DFT results

According to HSE06, the (100) facet of Y-Rh-Sn compound Y<sub>2</sub>RhSn (P2<sub>1</sub>/m) (17.4 Å film) has a work function Φ of 3.8 eV.